Simulation summary

Q: What does r²SCAN give for an O atom (bonded to 3 Ga at 1.84 to 1.88 Å) (the higher in coupling of 2 such) in amorphous gallium zinc oxide with an atomic Ga:Zn ratio of 5:1 (undefected host, quenched structure no. 1) (remark: such values missed their lab check; a learned potential made the glass)?
A: The ¹⁷O NMR quadrupolar coupling parameter C_Q is 6.28 MHz and the electric field gradient asymmetry parameter is 0.18.

Task: estimate the LAK on r2SCAN geometries result for an O atom (bonded to 2 Ga and 1 Zn; to 3 Ga without the defect; 1.59 Å from the defect) at an O vacancy holding one H (charge +1; as H on metal; the missing O was bonded to 2 Ga and 1 Zn; nearest metals Ga at 1.7 Å, Zn at 1.9 Å, Ga at 2.1 Å, Ga at 2.9 Å and In at 3.5 Å) in amorphous phase of In-Ga-Zn-O with 1:3:2 cation stoichiometry (remark: such values missed their lab check; a learned potential made the glass).
Answer: ¹⁷O NMR quadrupolar coupling parameter C_Q 4.68 MHz

Q: What does LAK on r2SCAN geometries give for an O atom (bonded to 4 In; 3.39 Å from the defect) at an O vacancy (charge +2; the missing O was bonded to 2 In and 1 Ga; nearest metals In at 2.1 Å, Ga at 2.5 Å, In at 2.6 Å, In at 3.2 Å and In at 3.3 Å) in amorphous indium gallium oxide with an atomic In:Ga ratio of 1:1 (remark: such values missed their lab check; a learned potential made the glass; includes a lasting rearrangement of the glass)?
A: The ¹⁷O NMR quadrupolar coupling parameter C_Q is 2.19 MHz.

Q: What does LAK on r2SCAN geometries give for an O atom (neighbours Ga at 1.81 Å (which has 4 O), In at 2.06 Å (5 O), In at 2.14 Å (5 O); 2.72 Å from the defect) at interstitial H (charge -1; as H on metal; nearest metals In at 1.8 Å, In at 2.0 Å, Ga at 3.0 Å, Ga at 3.0 Å and In at 3.1 Å) in amorphous InGaZnO4 (remark: such values missed their lab check; a learned potential made the glass; usually not the lowest form at this charge; includes a lasting rearrangement of the glass)?
A: The ¹⁷O NMR quadrupolar coupling parameter C_Q is 5.68 MHz and the electric field gradient asymmetry parameter is 0.48.

Task: estimate the r²SCAN result for an O atom (bonded to 2 In and 2 Zn; 2.51 Å from the defect) at an O vacancy holding one H (charge +1; as H on metal; the missing O was bonded to 3 In and 1 Zn; nearest metals Zn at 1.8 Å, In at 2.1 Å, In at 2.3 Å, In at 2.6 Å and In at 3.4 Å) in amorphous In-Zn oxide (In:Zn = 2:1) (remark: such values missed their lab check; a learned potential made the glass).
Answer: ¹⁷O NMR quadrupolar coupling parameter C_Q 3.32 MHz and electric field gradient asymmetry parameter 0.58

Q: What does LAK on r2SCAN geometries give for an O atom (bonded to 4 In; 3.59 Å from the defect) at interstitial H (charge +1; as a hydroxyl; nearest metals In at 2.9 Å, In at 2.9 Å, In at 2.9 Å, In at 3.1 Å and In at 3.1 Å) in In2O3 (amorphous) (remark: such values missed their lab check; a learned potential made the glass)?
A: The ¹⁷O NMR quadrupolar coupling parameter C_Q is 1.87 MHz.

Q: What does HSE06 on r2SCAN geometries give for an O atom (bonded to 2 In, 1 Ga and 1 Zn at 1.87 to 2.59 Å) in amorphous In-Ga-Zn oxide (In:Ga:Zn = 2:1:1) (defect-free, quenched sample 7) (remark: such values missed their lab check; a learned potential made the glass)?
A: The ¹⁷O NMR quadrupolar coupling parameter C_Q is -2.97 MHz.

Q: What does r²SCAN give for an O atom (bonded to 1 In and 2 Zn; to 1 In and 3 Zn without the defect; 3.14 Å from the defect) at an O vacancy holding one H (charge +1; as H on metal; the missing O was bonded to 2 In and 2 Zn; nearest metals Zn at 1.8 Å, In at 2.1 Å, In at 2.3 Å, Zn at 2.5 Å and In at 3.1 Å) in amorphous phase of In-Ga-Zn-O with 1:1:2 cation stoichiometry (remark: such values missed their lab check; a learned potential made the glass)?
A: The ¹⁷O NMR quadrupolar coupling parameter C_Q is 5.72 MHz and the electric field gradient asymmetry parameter is 0.34.

Q: What does r2SCAN with semicore states give for an O atom (bonded to 1 In and 3 Zn at 1.92 to 2.25 Å) in amorphous phase of In-Ga-Zn-O with 5:1:3 cation stoichiometry (undefected host, quenched structure no. 3) (remark: such values missed their lab check; a learned potential made the glass)?
A: The ¹⁷O NMR quadrupolar coupling parameter C_Q is 2.99 MHz.

Task: estimate the HSE06 on r2SCAN geometries result for an O atom (bonded to 2 In and 2 Zn at 1.90 to 2.57 Å) in amorphous indium zinc oxide with an atomic In:Zn ratio of 1:3 (undefected host, quenched structure no. 3) (remark: such values missed their lab check; a learned potential made the glass).
Answer: ¹⁷O NMR quadrupolar coupling parameter C_Q 2.22 MHz

Task: estimate the HSE06 on r2SCAN geometries result for an O atom (bonded to 1 Ga and 3 Zn; 3.05 Å from the defect) at an O vacancy (charge 0; the missing O was bonded to 4 Zn; nearest metals Zn at 1.7 Å, Zn at 1.9 Å, Zn at 1.9 Å, Zn at 3.0 Å and In at 3.4 Å) in amorphous phase of In-Ga-Zn-O with 1:1:4 cation stoichiometry (remark: such values missed their lab check; a learned potential made the glass).
Answer: ¹⁷O NMR quadrupolar coupling parameter C_Q -1.60 MHz

Q: What does r²SCAN give for an O atom (bonded to 2 In, 1 Ga and 1 Zn; to 1 In, 1 Ga and 1 Zn without the defect; 2.36 Å from the defect) at interstitial H (charge +1; as a hydroxyl; nearest metals Zn at 2.5 Å, Ga at 2.5 Å, In at 2.6 Å, In at 2.8 Å and In at 2.9 Å) in amorphous In-Ga-Zn oxide (In:Ga:Zn = 3:1:2) (remark: such values missed their lab check; a learned potential made the glass)?
A: The ¹⁷O NMR quadrupolar coupling parameter C_Q is 2.57 MHz and the electric field gradient asymmetry parameter is 0.41.

Q: What does r²SCAN give for an O atom (bonded to 3 In; to 4 In without the defect; 1.43 Å from the defect) at interstitial H (charge +1; as a hydroxyl; nearest metals In at 2.5 Å, In at 2.6 Å, In at 2.8 Å, In at 2.9 Å and In at 2.9 Å) in amorphous In-Ga-Zn oxide (In:Ga:Zn = 10:1:1) (remark: such values missed their lab check; a learned potential made the glass; the structure isn't a minimum in HSE06; includes a lasting rearrangement of the glass)?
A: The ¹⁷O NMR quadrupolar coupling parameter C_Q is -2.20 MHz and the electric field gradient asymmetry parameter is 0.64.

Q: What does LAK on r2SCAN geometries give for an O atom (bonded to 3 Ga; 3.66 Å from the defect) at an O vacancy holding one H (charge +1; as H on metal; the missing O was bonded to 3 Ga; nearest metals Ga at 1.8 Å, Ga at 1.9 Å, Ga at 2.4 Å, Ga at 3.3 Å and Ga at 3.6 Å) in Ga2O3 (amorphous) (remark: such values missed their lab check; a learned potential made the glass)?
A: The ¹⁷O NMR quadrupolar coupling parameter C_Q is 3.64 MHz.

Q: What does HSE06 on r2SCAN geometries give for an O atom (bonded to 1 In, 1 Ga and 2 Zn at 1.90 to 2.47 Å) in amorphous phase of In-Ga-Zn-O with 1:3:6 cation stoichiometry (undefected host, quenched structure no. 4) (remark: such values missed their lab check; a learned potential made the glass)?
A: The ¹⁷O NMR quadrupolar coupling parameter C_Q is 1.70 MHz.

Q: What does r2SCAN with semicore states give for an O atom (bonded to 3 In and 1 Ga at 1.86 to 2.41 Å) in amorphous phase of In-Ga-Zn-O with 3:2:1 cation stoichiometry (undefected host, quenched structure no. 2) (remark: such values missed their lab check; a learned potential made the glass)?
A: The ¹⁷O NMR quadrupolar coupling parameter C_Q is -2.98 MHz.

Q: What does r²SCAN give for an O atom (bonded to 2 In and 1 Zn; 2.62 Å from the defect) at an O vacancy holding two H (charge 0; as two H on metals; the missing O was bonded to 4 In; nearest metals In at 2.1 Å, In at 2.2 Å, In at 2.6 Å, In at 2.6 Å and In at 3.3 Å) in amorphous phase of In-Ga-Zn-O with 4:2:3 cation stoichiometry (remark: such values missed their lab check; a learned potential made the glass)?
A: The ¹⁷O NMR quadrupolar coupling parameter C_Q is 4.54 MHz and the electric field gradient asymmetry parameter is 0.12.

Task: estimate the HSE06 on r2SCAN geometries result for an O atom (bonded to 2 In and 1 Zn at 1.89 to 2.07 Å) in amorphous In-Ga-Zn oxide (In:Ga:Zn = 2:2:1) (defect-free, quenched sample 2) (remark: such values missed their lab check; a learned potential made the glass).
Answer: ¹⁷O NMR quadrupolar coupling parameter C_Q 6.17 MHz

Task: estimate the r²SCAN result for an O atom (bonded to 2 Ga and 1 Zn; 2.45 Å from the defect) at an O vacancy holding two H (charge 0; as two H on metals; the missing O was bonded to 3 Ga; nearest metals Ga at 1.6 Å, Ga at 2.2 Å, Ga at 3.1 Å, Zn at 3.2 Å and Ga at 3.3 Å) in amorphous gallium zinc oxide with an atomic Ga:Zn ratio of 2:1 (remark: such values missed their lab check; a learned potential made the glass).
Answer: ¹⁷O NMR quadrupolar coupling parameter C_Q 4.93 MHz and electric field gradient asymmetry parameter 0.83

Task: estimate the HSE06 on r2SCAN geometries result for an O atom (bonded to 1 In and 2 Zn; 2.85 Å from the defect) at an O vacancy holding two H (charge +2; as one H on metal and a hydroxyl; the missing O was bonded to 3 In; nearest metals In at 2.1 Å, In at 2.2 Å, In at 2.9 Å, Zn at 3.5 Å and In at 3.6 Å) in amorphous In-Zn oxide (In:Zn = 1:5) (remark: such values missed their lab check; a learned potential made the glass).
Answer: ¹⁷O NMR quadrupolar coupling parameter C_Q 5.36 MHz

Task: estimate the r²SCAN result for an O atom (bonded to 3 In and 1 Ga; 3.44 Å from the defect) at an O vacancy (charge 0; the missing O was bonded to 1 In, 1 Ga and 2 Zn; nearest metals Ga at 1.7 Å, In at 1.8 Å, Zn at 1.9 Å, Zn at 2.8 Å and Zn at 2.9 Å) in amorphous In-Ga-Zn oxide (In:Ga:Zn = 5:1:6) (remark: such values missed their lab check; a learned potential made the glass; the sign means little, as η is near 1).
Answer: ¹⁷O NMR quadrupolar coupling parameter C_Q -1.48 MHz and electric field gradient asymmetry parameter 0.92

Task: estimate the r²SCAN result for an O atom (bonded to 1 Ga and 3 Zn at 1.90 to 2.22 Å) in amorphous gallium zinc oxide with an atomic Ga:Zn ratio of 1:1 (undefected host, quenched structure no. 1) (remark: such values missed their lab check; a learned potential made the glass).
Answer: ¹⁷O NMR quadrupolar coupling parameter C_Q -3.35 MHz and electric field gradient asymmetry parameter 0.34

Q: What does HSE06 on r2SCAN geometries give for an O atom (bonded to 2 In and 1 Zn; 2.46 Å from the defect) at interstitial H (charge +1; as a hydroxyl; nearest metals Zn at 2.3 Å, Zn at 2.5 Å, In at 2.7 Å, Zn at 2.7 Å and In at 2.9 Å) in amorphous indium zinc oxide with an atomic In:Zn ratio of 1:1 (remark: such values missed their lab check; a learned potential made the glass; includes a lasting rearrangement of the glass)?
A: The ¹⁷O NMR quadrupolar coupling parameter C_Q is 5.50 MHz.

Q: What does HSE06 on r2SCAN geometries give for an O atom (bonded to 3 In; 2.33 Å from the defect) at interstitial H (charge +1; as a hydroxyl; nearest metals In at 2.4 Å, Ga at 2.7 Å, In at 2.7 Å, In at 2.8 Å and In at 2.9 Å) in amorphous indium gallium oxide with an atomic In:Ga ratio of 3:1 (remark: such values missed their lab check; a learned potential made the glass)?
A: The ¹⁷O NMR quadrupolar coupling parameter C_Q is 4.88 MHz.

Q: What does HSE06 on r2SCAN geometries give for an O atom (bonded to 1 In and 3 Zn; to 1 In and 2 Zn without the defect; 3.61 Å from the defect) at an O vacancy holding two H (charge 0; as two H on metals; the missing O was bonded to 4 In; nearest metals In at 2.3 Å, In at 2.6 Å, In at 2.6 Å, In at 2.8 Å and Zn at 3.0 Å) in amorphous indium zinc oxide with an atomic In:Zn ratio of 1:2 (remark: such values missed their lab check; a learned potential made the glass)?
A: The ¹⁷O NMR quadrupolar coupling parameter C_Q is -1.33 MHz.

Q: What does LAK on r2SCAN geometries give for an O atom (bonded to 4 In at 2.12 to 2.28 Å) in amorphous indium gallium oxide with an atomic In:Ga ratio of 2:1 (undefected host, quenched structure no. 1) (remark: such values missed their lab check; a learned potential made the glass)?
A: The ¹⁷O NMR quadrupolar coupling parameter C_Q is 1.41 MHz.

Task: estimate the HSE06 on r2SCAN geometries result for an O atom (bonded to 2 Ga and 1 Zn; 3.95 Å from the defect) at interstitial H (charge -1; as H on metal; nearest metals Ga at 1.6 Å, Zn at 1.7 Å, Ga at 2.5 Å, Ga at 3.0 Å and In at 3.0 Å) in amorphous phase of In-Ga-Zn-O with 2:3:1 cation stoichiometry (remark: such values missed their lab check; a learned potential made the glass; usually not the lowest form at this charge; includes a lasting rearrangement of the glass).
Answer: ¹⁷O NMR quadrupolar coupling parameter C_Q 5.73 MHz